Relaxed structures from a DFT study of O on N's site next to Sc on Al's site in AlN (P63mc)

They can include metastable forms and reference structures, such as a clean host or a free molecule. Learned potentials proposed many of the starting structures, and made any amorphous part.

A periodic cell (Al149N149OSc, charge +1), relaxed in HSE06:
300
Lattice="15.5237 0 0 -7.7618 13.4439 0 0 0 14.9044" pbc="T T T"
Al 3.043 1.877 0.007
Al 6.271 1.877 0.007
Al 1.542 4.5 0
Al 4.657 4.511 0
Al 7.772 4.5 0
Al -3.105 7.162 -0.001
Al 0.004 7.159 0.001
Al 9.31 7.159 0.001
Al -4.683 9.817 0.003
Al -1.527 9.817 0.003
Al -6.255 12.53 0.006
Al 0.045 12.53 0.006
Al 3.117 12.548 0.002
Al 6.197 12.548 0.002
N 0.008 1.79 1.893
N 3.121 1.788 1.876
N 6.193 1.788 1.876
N 9.306 1.79 1.893
N 12.419 1.792 1.894
N -1.551 4.478 1.895
N 1.556 4.478 1.895
N 4.657 4.483 1.895
N 7.758 4.478 1.895
N 10.865 4.478 1.895
N -3.105 7.168 1.896
N 0.001 7.166 1.898
N 3.104 7.17 1.895
N 6.21 7.17 1.895
N 9.313 7.166 1.898
N -4.659 9.856 1.899
N -1.551 9.856 1.899
N 1.551 9.859 1.896
N 4.657 9.86 1.896
N 7.762 9.859 1.896
N -6.211 12.546 1.899
N 0.001 12.546 1.899
N 3.105 12.549 1.898
N 6.209 12.549 1.898
N -3.105 12.555 1.967
Al 1.553 0.891 2.488
Al 4.657 0.903 2.532
Al 7.761 0.891 2.488
Al 10.866 0.896 2.483
Al 13.971 0.896 2.483
Al 0 3.585 2.484
Al 3.107 3.593 2.49
Al 6.207 3.593 2.49
Al 9.314 3.585 2.484
Al 12.419 3.584 2.483
Al -1.553 6.271 2.484
Al 1.554 6.275 2.486
Al 4.657 6.28 2.485
Al 7.76 6.275 2.486
Al 10.866 6.271 2.484
Al -3.105 8.958 2.488
Al 0.004 8.958 2.488
Al 3.105 8.964 2.483
Al 6.208 8.964 2.483
Al 9.31 8.958 2.488
Al -4.669 11.641 2.508
Al -1.541 11.641 2.508
Al 1.558 11.649 2.489
Al 7.756 11.649 2.489
Al 4.657 11.651 2.486
N 1.56 0.898 4.383
N 4.657 0.906 4.408
N 7.754 0.898 4.383
N 10.864 0.898 4.379
N 13.973 0.898 4.379
N 0.001 3.584 4.379
N 3.105 3.581 4.383
N 6.208 3.581 4.383
N 9.313 3.584 4.379
N 12.419 3.585 4.379
N -1.552 6.273 4.38
N 1.554 6.273 4.381
N 4.657 6.273 4.381
N 7.76 6.273 4.381
N 10.866 6.273 4.38
N -3.105 8.964 4.386
N 0 8.962 4.384
N 3.105 8.963 4.38
N 6.209 8.963 4.38
N 9.314 8.962 4.384
N -4.662 11.649 4.399
N -1.548 11.649 4.399
N 1.551 11.653 4.385
N 4.657 11.652 4.382
N 7.763 11.653 4.385
Al 0 1.794 4.968
Al 3.102 1.797 4.99
Al 6.212 1.797 4.99
Al 9.314 1.794 4.968
Al 12.419 1.794 4.966
Al -1.553 4.481 4.966
Al 1.55 4.482 4.968
Al 4.657 4.484 4.971
Al 7.764 4.482 4.968
Al 10.867 4.481 4.966
Al -3.105 7.168 4.967
Al -0.001 7.168 4.967
Al 3.105 7.172 4.967
Al 6.209 7.172 4.967
Al 9.314 7.168 4.967
Al -4.659 9.855 4.978
Al -1.551 9.855 4.978
Al 1.553 9.858 4.969
Al 4.657 9.859 4.967
Al 7.761 9.858 4.969
Al -6.212 12.547 4.979
Al -3.105 12.544 4.977
Al 0.002 12.547 4.979
Al 3.106 12.549 4.968
Al 6.208 12.549 4.968
N 0 1.793 6.864
N 3.106 1.794 6.885
N 6.208 1.794 6.885
N 9.313 1.793 6.864
N 12.419 1.793 6.863
N -1.552 4.481 6.863
N 1.552 4.482 6.865
N 4.657 4.483 6.867
N 7.762 4.482 6.865
N 10.866 4.481 6.863
N -3.105 7.169 6.864
N -0.001 7.17 6.864
N 3.104 7.172 6.864
N 6.209 7.172 6.864
N 9.315 7.17 6.864
N -4.657 9.861 6.875
N -1.553 9.861 6.875
N 1.553 9.86 6.865
N 4.657 9.86 6.864
N 7.761 9.86 6.865
N -6.208 12.549 6.877
N -0.002 12.549 6.877
N 3.105 12.55 6.864
N 6.209 12.55 6.864
N -3.105 12.551 6.879
Al 10.868 0.898 7.449
Al 13.97 0.898 7.449
Al -0.002 3.587 7.45
Al 9.316 3.587 7.45
Al 12.419 3.586 7.449
Al -1.553 6.273 7.449
Al 1.552 6.277 7.448
Al 4.657 6.279 7.449
Al 7.762 6.277 7.448
Al 10.867 6.273 7.449
Al 3.105 8.964 7.45
Al 6.208 8.964 7.45
Al 4.657 11.652 7.448
Al 1.547 0.898 7.456
Al 4.657 0.895 7.469
Al 7.767 0.898 7.456
Al 3.103 3.593 7.454
Al 6.21 3.593 7.454
Al -3.105 8.959 7.452
Al 0.003 8.962 7.45
Al 9.311 8.962 7.45
Al -4.656 11.652 7.462
Al -1.554 11.652 7.462
Al 1.556 11.651 7.45
Al 7.758 11.651 7.45
N 10.867 0.898 9.348
N 13.971 0.898 9.348
N -0.001 3.587 9.348
N 9.315 3.587 9.348
N 12.419 3.586 9.348
N -1.553 6.274 9.347
N 1.552 6.278 9.345
N 4.657 6.279 9.347
N 7.761 6.278 9.346
N 10.866 6.274 9.347
N -3.105 8.959 9.347
N 0.002 8.963 9.346
N 3.105 8.965 9.347
N 6.209 8.965 9.347
N 9.311 8.963 9.346
N 1.555 11.651 9.347
N 4.657 11.653 9.346
N 7.759 11.651 9.347
N 1.548 0.9 9.353
N 4.657 0.897 9.387
N 7.766 0.9 9.353
N 3.104 3.594 9.352
N 6.21 3.594 9.352
N -4.652 11.656 9.372
N -1.558 11.656 9.372
Al -0.007 1.797 9.934
Al 3.09 1.807 9.922
Al 6.224 1.806 9.922
Al 9.321 1.797 9.934
Al 12.419 1.794 9.933
Al -1.554 4.483 9.933
Al 1.546 4.49 9.93
Al 4.657 4.492 9.93
Al 7.768 4.49 9.93
Al 10.868 4.483 9.933
Al -3.105 7.167 9.933
Al -0.001 7.17 9.93
Al 3.104 7.175 9.931
Al 6.21 7.175 9.931
Al 9.315 7.17 9.931
Al -4.658 9.848 9.927
Al -1.552 9.848 9.927
Al 1.554 9.859 9.932
Al 4.657 9.861 9.932
Al 7.76 9.859 9.932
Al -6.22 12.55 9.928
Al 0.01 12.55 9.928
Al 3.107 12.549 9.931
Al 6.206 12.549 9.931
Al -3.105 12.545 9.961
N -0.002 1.795 11.835
N 3.092 1.812 11.834
N 6.221 1.812 11.834
N 9.315 1.795 11.835
N 12.419 1.794 11.832
N -1.553 4.481 11.832
N 1.546 4.489 11.828
N 4.657 4.49 11.83
N 7.768 4.489 11.828
N 10.867 4.481 11.832
N -3.105 7.167 11.833
N -0.002 7.168 11.828
N 3.103 7.174 11.83
N 6.211 7.174 11.83
N 9.315 7.168 11.828
N -4.658 9.846 11.822
N -1.552 9.846 11.822
N 1.551 9.86 11.832
N 4.657 9.862 11.83
N 7.762 9.86 11.832
N -6.223 12.554 11.823
N 0.013 12.554 11.823
N 3.108 12.551 11.828
N 6.206 12.551 11.828
N -3.105 12.567 11.928
Al 4.657 0.957 12.305
Al 1.542 0.896 12.406
Al 7.772 0.896 12.406
Al 10.87 0.896 12.416
Al 13.968 0.896 12.416
Al -0.003 3.589 12.416
Al 3.097 3.615 12.405
Al 6.217 3.615 12.405
Al 9.317 3.59 12.416
Al 12.419 3.586 12.416
Al -1.552 6.273 12.417
Al 1.55 6.281 12.414
Al 4.657 6.287 12.415
Al 7.763 6.281 12.414
Al 10.866 6.273 12.417
Al -3.105 8.956 12.416
Al 0.005 8.955 12.416
Al 3.106 8.966 12.416
Al 6.208 8.966 12.416
Al 9.309 8.955 12.416
Al -4.703 11.623 12.397
Al -1.507 11.623 12.397
Al 1.565 11.65 12.415
Al 4.657 11.653 12.416
Al 7.749 11.65 12.415
O 4.657 1.118 14.235
N 1.58 0.89 14.313
N 7.733 0.89 14.313
N 10.863 0.896 14.316
N 13.975 0.896 14.316
N 0.005 3.583 14.316
N 3.103 3.617 14.307
N 6.21 3.617 14.307
N 9.309 3.583 14.316
N 12.419 3.583 14.315
N -1.551 6.27 14.316
N 1.556 6.277 14.313
N 4.657 6.286 14.313
N 7.758 6.277 14.313
N 10.865 6.27 14.316
N 0.017 8.939 14.314
N 9.296 8.939 14.314
N -3.105 8.961 14.318
N 3.108 8.964 14.314
N 6.206 8.964 14.314
N -4.774 11.58 14.28
N -1.436 11.58 14.28
N 1.58 11.65 14.313
N 7.734 11.65 14.313
N 4.657 11.652 14.314
Sc -3.105 12.559 14.821
Al -0.004 1.793 14.901
Al 9.317 1.793 14.901
Al 12.419 1.794 14.902
Al -1.554 4.479 14.902
Al 10.868 4.479 14.902
Al 3.104 7.178 14.902
Al 6.21 7.178 14.902
Al 1.559 9.855 14.902
Al 4.657 9.861 14.902
Al 7.755 9.855 14.902

A periodic cell (Al149N149OSc, net moment 1 μB), relaxed in HSE06:
300
Lattice="15.5237 0 0 -7.7618 13.4439 0 0 0 14.9044" pbc="T T T"
Al 3.1 1.785 0
Al 6.211 1.787 0.002
Al 9.313 1.791 0
Al 4.652 4.442 0.001
Al 9.319 7.169 -0.001
Al -4.66 9.859 0.002
Al -1.554 9.86 0.001
Al 1.556 9.86 0.014
Al 7.758 9.864 0.01
Al -6.212 12.546 0
Al -3.106 12.546 0.001
Al 0.001 12.544 0.002
Al 3.105 12.551 -0.001
O 2.808 7.206 1.711
N 6.38 7.236 1.83
N -0.001 1.793 1.895
N 3.089 1.764 1.896
N 6.222 1.765 1.897
N 9.315 1.79 1.898
N 12.418 1.794 1.896
N 4.644 4.355 1.862
N -1.555 4.481 1.895
N 1.551 4.479 1.884
N 7.763 4.477 1.898
N 10.868 4.48 1.898
N -3.108 7.173 1.894
N -0.047 7.174 1.884
N 9.353 7.172 1.895
N 1.588 9.832 1.914
N -4.656 9.86 1.898
N -1.547 9.859 1.898
N 4.664 9.912 1.858
N 7.76 9.876 1.906
N -6.211 12.544 1.897
N -3.103 12.542 1.898
N 0.01 12.532 1.899
N 3.102 12.556 1.897
N 6.214 12.562 1.896
Al 1.545 0.884 2.485
Al 4.657 0.89 2.481
Al 7.77 0.881 2.485
Al 10.865 0.899 2.484
Al 13.97 0.902 2.484
Al 3.102 3.55 2.483
Al -0.007 3.577 2.48
Al 6.209 3.559 2.481
Al 9.314 3.581 2.484
Al 12.416 3.582 2.483
Al 1.44 6.245 2.467
Al -1.578 6.272 2.484
Al 7.815 6.274 2.483
Al 10.878 6.272 2.487
Sc 4.65 6.396 2.45
Al 3.184 8.944 2.522
Al -3.105 8.965 2.482
Al 0.007 8.968 2.484
Al 6.186 8.971 2.494
Al 9.308 8.966 2.481
Al -1.55 11.65 2.484
Al 1.565 11.636 2.487
Al -4.658 11.651 2.483
Al 4.659 11.674 2.479
Al 7.76 11.655 2.486
N 1.575 6.29 4.346
N 1.55 0.896 4.383
N 4.657 0.895 4.382
N 7.765 0.893 4.383
N 10.868 0.898 4.383
N 13.972 0.902 4.382
N 0.006 3.593 4.378
N 3.105 3.579 4.384
N 6.214 3.577 4.384
N 9.316 3.585 4.383
N 12.421 3.586 4.38
N -1.546 6.275 4.381
N 7.77 6.276 4.385
N 10.874 6.273 4.385
N -3.104 8.962 4.38
N -0.002 8.965 4.383
N 3.088 8.982 4.42
N 6.215 8.972 4.402
N 9.316 8.963 4.383
N -4.657 11.652 4.382
N -1.552 11.651 4.382
N 1.551 11.656 4.385
N 4.658 11.655 4.381
N 7.762 11.658 4.385
N 4.671 6.26 4.522
Al 0.002 1.796 4.967
Al 3.104 1.788 4.97
Al 6.212 1.788 4.968
Al 9.314 1.792 4.968
Al 12.419 1.794 4.968
Al -1.551 4.482 4.966
Al 1.563 4.486 4.964
Al 4.664 4.461 4.996
Al 7.761 4.482 4.969
Al 10.868 4.481 4.968
Al -3.102 7.172 4.97
Al 0.005 7.177 4.966
Al 3.121 7.19 5.005
Al 6.226 7.181 5.004
Al 9.32 7.172 4.971
Al -4.657 9.859 4.966
Al -1.555 9.86 4.967
Al 1.541 9.871 4.982
Al 4.66 9.863 4.982
Al 7.766 9.865 4.971
Al -6.209 12.548 4.969
Al -3.105 12.547 4.967
Al 0 12.549 4.969
Al 3.105 12.549 4.968
Al 6.21 12.551 4.968
N 0.001 1.796 6.864
N 3.103 1.791 6.868
N 6.211 1.789 6.868
N 9.314 1.793 6.866
N 12.419 1.794 6.865
N -1.552 4.482 6.863
N 1.555 4.489 6.863
N 4.658 4.464 6.893
N 7.761 4.482 6.87
N 10.868 4.481 6.865
N -3.102 7.172 6.866
N 0.004 7.169 6.863
N 3.094 7.177 6.895
N 6.225 7.178 6.897
N 9.319 7.171 6.869
N -4.656 9.86 6.864
N -1.554 9.859 6.865
N 1.545 9.865 6.88
N 4.657 9.862 6.88
N 7.766 9.864 6.871
N -6.208 12.549 6.866
N -3.105 12.547 6.866
N -0.002 12.548 6.867
N 3.104 12.549 6.867
N 6.209 12.551 6.866
Al 13.971 0.899 7.449
Al 0 3.587 7.447
Al -1.552 6.274 7.448
Al 4.66 6.271 7.442
Al 1.552 0.896 7.451
Al 4.657 0.895 7.452
Al 7.762 0.895 7.452
Al 10.866 0.898 7.451
Al 3.103 3.581 7.46
Al 6.213 3.579 7.462
Al 9.315 3.585 7.45
Al 12.419 3.585 7.45
Al 1.551 6.276 7.468
Al 7.769 6.273 7.463
Al 10.869 6.274 7.451
Al -3.106 8.964 7.452
Al -0.004 8.964 7.454
Al 3.1 8.971 7.463
Al 6.215 8.969 7.463
Al 9.317 8.965 7.452
Al -4.657 11.652 7.451
Al -1.553 11.652 7.452
Al 1.55 11.657 7.455
Al 4.657 11.657 7.454
Al 7.763 11.655 7.451
N 1.551 0.896 9.348
N 4.657 0.895 9.349
N 10.866 0.898 9.348
N 13.97 0.899 9.346
N -0.003 3.585 9.344
N 9.315 3.584 9.347
N 12.418 3.585 9.347
N -1.555 6.274 9.345
N 10.867 6.273 9.348
N -3.106 8.964 9.349
N -0.005 8.963 9.35
N 9.316 8.964 9.348
N -4.657 11.652 9.349
N 7.762 11.654 9.348
N 7.762 0.896 9.35
N 3.102 3.583 9.357
N 6.21 3.583 9.359
N 1.549 6.274 9.364
N 4.656 6.274 9.352
N 7.764 6.273 9.36
N 3.102 8.964 9.362
N 6.21 8.965 9.361
N -1.553 11.652 9.35
N 1.551 11.655 9.351
N 4.656 11.657 9.35
Al -0.001 1.792 9.932
Al 3.104 1.788 9.935
Al 6.209 1.789 9.937
Al 9.314 1.793 9.935
Al 12.418 1.793 9.933
Al -1.555 4.481 9.931
Al 1.548 4.475 9.932
Al 4.657 4.483 9.937
Al 7.765 4.478 9.936
Al 10.866 4.481 9.933
Al -3.107 7.171 9.932
Al -0.008 7.173 9.933
Al 3.107 7.169 9.94
Al 6.207 7.169 9.937
Al 9.317 7.173 9.934
Al -4.658 9.86 9.937
Al -1.556 9.86 9.937
Al 1.547 9.863 9.933
Al 4.657 9.865 9.933
Al 7.766 9.862 9.934
Al -6.21 12.548 9.935
Al -3.106 12.547 9.936
Al -0.002 12.549 9.937
Al 3.102 12.551 9.935
Al 6.211 12.551 9.932
N -0.002 1.79 11.829
N 3.104 1.788 11.83
N 6.208 1.789 11.833
N 9.312 1.792 11.832
N 12.417 1.792 11.831
N -1.556 4.48 11.829
N 1.544 4.472 11.825
N 4.655 4.485 11.844
N 7.763 4.477 11.829
N 10.865 4.481 11.831
N -3.109 7.172 11.829
N -0.013 7.174 11.828
N 6.205 7.167 11.843
N 9.317 7.174 11.829
N -4.658 9.86 11.834
N -1.555 9.86 11.835
N 1.546 9.862 11.829
N 4.656 9.866 11.827
N 7.766 9.862 11.828
N -6.21 12.547 11.832
N -3.106 12.547 11.834
N -0.002 12.547 11.835
N 3.1 12.55 11.831
N 6.211 12.55 11.828
N 3.102 7.167 11.854
Al 1.55 0.894 12.417
Al 4.656 0.894 12.421
Al 7.761 0.895 12.421
Al 10.864 0.897 12.419
Al 13.969 0.896 12.417
Al -0.008 3.579 12.415
Al 3.099 3.579 12.41
Al 6.213 3.581 12.415
Al 9.314 3.583 12.42
Al 12.415 3.584 12.417
Al -1.563 6.272 12.413
Al 1.529 6.262 12.388
Al 4.66 6.271 12.437
Al 7.77 6.269 12.406
Al 10.864 6.273 12.416
Al -3.108 8.963 12.42
Al -0.003 8.966 12.419
Al 3.102 8.977 12.4
Al 6.211 8.971 12.406
Al 9.313 8.964 12.422
Al -4.659 11.652 12.42
Al -1.554 11.652 12.421
Al 1.55 11.653 12.421
Al 4.657 11.661 12.41
Al 7.761 11.652 12.419
N 1.547 0.893 14.314
N 4.656 0.895 14.318
N 7.763 0.892 14.317
N 10.864 0.897 14.316
N 13.968 0.898 14.314
N -0.011 3.579 14.313
N 3.091 3.576 14.301
N 6.215 3.58 14.307
N 9.314 3.582 14.317
N 12.414 3.583 14.315
N -1.567 6.269 14.309
N 1.511 6.256 14.282
N 7.778 6.264 14.294
N 10.867 6.271 14.312
N -3.106 8.963 14.318
N 0.003 8.964 14.32
N 3.103 8.972 14.301
N 6.21 8.979 14.293
N 9.31 8.963 14.32
N 1.553 11.647 14.321
N -4.658 11.651 14.318
N -1.553 11.651 14.318
N 4.655 11.665 14.301
N 7.76 11.654 14.315
N 4.642 6.283 14.381
Al 3.039 7.179 14.773
Al -0.004 1.787 14.901
Al 12.416 1.792 14.902
Al -1.56 4.478 14.899
Al 1.543 4.467 14.884
Al 7.762 4.48 14.902
Al 10.864 4.481 14.903
Al -3.113 7.17 14.901
Al -0.027 7.17 14.888
Al 6.255 7.193 14.875
Al 4.663 9.877 14.883
Al 6.209 12.551 14.902

A periodic cell (Al149N149OSc, charge -1), relaxed in HSE06:
300
Lattice="15.5237 0 0 -7.7618 13.4439 0 0 0 14.9044" pbc="T T T"
Al 0.005 1.796 0.003
Al 6.217 1.783 0
Al 9.317 1.788 0.003
Al 12.421 1.791 0.006
Al -1.541 4.484 0.005
Al 1.576 4.515 0.008
Al 10.871 4.481 0.003
Al -3.095 7.169 0.002
Al 9.325 7.168 0
Al 4.639 9.821 0.008
Al -4.655 9.858 0.004
Al -1.544 9.854 0.005
Al -6.209 12.547 0.004
Al -3.103 12.545 0.004
Al 0.005 12.539 0.002
Al 3.108 12.536 0.005
Al 6.208 12.541 0.003
N 4.651 4.341 1.834
N 6.328 7.245 1.834
N -0.001 1.79 1.901
N 3.09 1.767 1.896
N 6.22 1.768 1.897
N 9.316 1.791 1.901
N 12.418 1.793 1.904
N -1.552 4.482 1.907
N 1.554 4.497 1.923
N 7.761 4.481 1.89
N 10.868 4.48 1.901
N -3.104 7.173 1.899
N -0.009 7.17 1.904
N 9.34 7.172 1.897
N 4.644 9.849 1.923
N -4.653 9.861 1.901
N -1.548 9.856 1.906
N 1.548 9.867 1.904
N 7.776 9.884 1.896
N -6.208 12.547 1.901
N -3.105 12.542 1.901
N -0.002 12.545 1.899
N 3.104 12.547 1.907
N 6.211 12.549 1.901
Sc 4.543 6.339 2.298
Al 1.546 0.888 2.49
Al 4.656 0.893 2.481
Al 7.765 0.89 2.487
Al 10.866 0.897 2.49
Al 13.97 0.897 2.488
Al -0.003 3.578 2.497
Al 3.097 3.553 2.488
Al 6.211 3.565 2.477
Al 9.311 3.587 2.482
Al 12.418 3.585 2.49
Al -1.565 6.276 2.493
Al 7.78 6.283 2.477
Al 10.873 6.274 2.487
Al -3.104 8.963 2.487
Al 0.004 8.96 2.502
Al 6.233 8.985 2.488
Al 9.316 8.964 2.481
Al -1.552 11.65 2.488
Al -4.658 11.651 2.487
Al 1.544 11.661 2.493
Al 4.661 11.657 2.497
Al 7.765 11.661 2.49
Al 1.451 6.253 2.617
Al 3.072 9.06 2.618
O 2.839 7.323 2.909
N 1.547 0.892 4.389
N 4.653 0.894 4.381
N 7.756 0.905 4.385
N 10.862 0.903 4.388
N 13.966 0.899 4.385
N -0.023 3.558 4.393
N 3.091 3.577 4.39
N 6.203 3.582 4.378
N 9.308 3.588 4.381
N 12.411 3.585 4.388
N -1.589 6.275 4.39
N 7.761 6.281 4.378
N 10.856 6.274 4.385
N -3.11 8.965 4.387
N -0.002 8.963 4.404
N 6.21 8.978 4.39
N 9.314 8.966 4.381
N -4.659 11.652 4.386
N -1.557 11.654 4.387
N 1.533 11.683 4.39
N 4.669 11.684 4.393
N 7.763 11.658 4.389
N 1.413 6.193 4.522
N 4.662 6.271 4.48
N 3.105 9.124 4.522
Al 3.047 7.203 4.844
Al -0.009 1.781 4.978
Al 3.102 1.789 4.972
Al 6.203 1.798 4.967
Al 9.309 1.798 4.97
Al 12.415 1.794 4.973
Al 1.524 4.437 5.019
Al -1.56 4.481 4.975
Al 4.648 4.493 4.975
Al 7.75 4.488 4.959
Al 10.859 4.483 4.97
Al -3.125 7.172 4.977
Al -0.055 7.169 5.026
Al 6.195 7.171 4.975
Al 9.306 7.173 4.967
Al -4.661 9.861 4.971
Al -1.559 9.862 4.976
Al 1.526 9.907 5.026
Al 4.681 9.905 5.019
Al 7.764 9.863 4.972
Al -6.209 12.547 4.976
Al -3.108 12.549 4.971
Al -0.013 12.564 4.977
Al 3.101 12.554 4.975
Al 6.215 12.56 4.978
N 3.076 7.186 6.833
N -0.006 1.786 6.876
N 3.101 1.782 6.869
N 6.206 1.791 6.866
N 9.311 1.795 6.869
N 12.416 1.794 6.873
N -1.56 4.481 6.874
N 1.543 4.453 6.906
N 4.65 4.464 6.877
N 7.759 4.483 6.86
N 10.862 4.482 6.869
N -3.118 7.173 6.874
N -0.038 7.185 6.91
N 6.22 7.185 6.877
N 9.313 7.173 6.866
N -4.66 9.862 6.869
N -1.566 9.867 6.873
N 1.521 9.884 6.91
N 4.677 9.881 6.906
N 7.769 9.867 6.869
N -6.21 12.548 6.873
N -3.109 12.548 6.869
N -0.009 12.557 6.874
N 3.101 12.554 6.874
N 6.212 12.556 6.876
Al 6.205 3.587 7.447
Al 1.546 6.278 7.419
Al 4.634 6.287 7.39
Al 7.758 6.276 7.447
Al 3.097 8.966 7.419
Al 1.549 0.895 7.459
Al 4.655 0.896 7.453
Al 7.757 0.903 7.456
Al 10.863 0.9 7.458
Al 13.968 0.898 7.465
Al -0.013 3.577 7.469
Al 3.103 3.574 7.46
Al 9.308 3.588 7.451
Al 12.413 3.586 7.458
Al -1.571 6.271 7.472
Al 10.858 6.275 7.456
Al -3.111 8.965 7.459
Al -0.018 8.973 7.475
Al 6.218 8.969 7.46
Al 9.313 8.964 7.453
Al -4.659 11.652 7.457
Al -1.558 11.656 7.459
Al 1.545 11.669 7.472
Al 4.657 11.666 7.469
Al 7.761 11.655 7.459
N 3.102 3.573 9.349
N 6.216 3.579 9.341
N 9.316 3.584 9.348
N 1.545 6.273 9.331
N 4.657 6.273 9.313
N 7.77 6.27 9.341
N 3.102 8.969 9.331
N 6.218 8.97 9.349
N 1.549 0.895 9.356
N 4.657 0.893 9.35
N 7.762 0.897 9.353
N 10.866 0.899 9.357
N 13.969 0.897 9.362
N -0.013 3.579 9.36
N 12.415 3.584 9.357
N -1.565 6.268 9.363
N 10.866 6.273 9.353
N -3.107 8.963 9.357
N -0.012 8.969 9.362
N 9.316 8.964 9.35
N -4.658 11.651 9.355
N -1.554 11.653 9.357
N 1.551 11.665 9.363
N 4.656 11.665 9.36
N 7.761 11.655 9.356
Al -0.002 1.792 9.948
Al 3.104 1.789 9.938
Al 6.209 1.792 9.934
Al 9.313 1.794 9.94
Al 12.417 1.793 9.946
Al -1.557 4.479 9.949
Al 1.549 4.481 9.915
Al 4.657 4.48 9.902
Al 7.763 4.48 9.928
Al 10.865 4.481 9.94
Al -3.108 7.17 9.946
Al -0.003 7.17 9.923
Al 3.105 7.17 9.898
Al 6.21 7.17 9.902
Al 9.314 7.171 9.934
Al -4.658 9.859 9.942
Al -1.556 9.861 9.948
Al 1.551 9.861 9.923
Al 4.656 9.861 9.915
Al 7.765 9.861 9.938
Al -6.21 12.548 9.942
Al -3.106 12.548 9.942
Al 6.208 12.549 9.948
Al -0.002 12.55 9.946
Al 3.104 12.552 9.949
N 0 1.793 11.845
N 3.105 1.782 11.832
N 6.213 1.783 11.829
N 9.317 1.79 11.838
N 12.419 1.792 11.843
N -1.551 4.48 11.846
N 1.552 4.475 11.808
N 4.66 4.46 11.794
N 7.768 4.477 11.822
N 10.87 4.48 11.838
N -3.102 7.17 11.842
N -0.004 7.174 11.816
N 3.116 7.163 11.795
N 6.229 7.177 11.794
N 9.324 7.172 11.829
N -4.655 9.859 11.839
N -1.554 9.86 11.843
N 1.547 9.86 11.816
N 4.662 9.862 11.808
N 7.77 9.863 11.832
N -6.208 12.547 11.838
N -3.104 12.545 11.839
N 0.001 12.545 11.842
N 3.107 12.546 11.846
N 6.209 12.547 11.845
Al 1.553 0.895 12.425
Al 4.659 0.895 12.422
Al 7.764 0.893 12.423
Al 10.868 0.893 12.429
Al 13.972 0.896 12.43
Al 0.01 3.591 12.429
Al 3.102 3.584 12.396
Al 6.213 3.58 12.403
Al 9.316 3.584 12.422
Al 12.422 3.585 12.429
Al -1.543 6.276 12.425
Al 1.556 6.273 12.382
Al 4.683 6.259 12.357
Al 7.768 6.272 12.403
Al 10.87 6.273 12.423
Al -3.103 8.962 12.428
Al 0.005 8.959 12.416
Al 3.108 8.959 12.382
Al 6.209 8.966 12.396
Al 9.316 8.961 12.422
Al -1.551 11.65 12.428
Al 1.555 11.642 12.425
Al 4.657 11.639 12.43
Al -4.657 11.651 12.425
Al 7.763 11.651 12.425
N 4.752 6.219 14.217
N 1.551 0.892 14.319
N 4.658 0.892 14.32
N 7.769 0.886 14.319
N 10.871 0.89 14.327
N 13.973 0.895 14.326
N 0.014 3.591 14.331
N 3.094 3.574 14.291
N 6.231 3.56 14.294
N 9.323 3.58 14.319
N 12.426 3.584 14.327
N -1.544 6.276 14.324
N 1.543 6.27 14.253
N 7.794 6.267 14.294
N 10.879 6.272 14.319
N -3.102 8.963 14.325
N 0.004 8.96 14.319
N 3.103 8.972 14.253
N 6.214 8.977 14.291
N 9.318 8.963 14.32
N -1.551 11.648 14.325
N 1.555 11.642 14.324
N 4.659 11.636 14.331
N -4.656 11.651 14.322
N 7.765 11.654 14.319
Al 3.102 1.793 14.901
Al 4.664 4.448 14.855
Al 7.763 4.48 14.893
Al 3.168 7.133 14.855
Al 0.028 7.163 14.9
Al 6.241 7.18 14.855
Al 1.572 9.837 14.9
Al 7.76 9.86 14.901
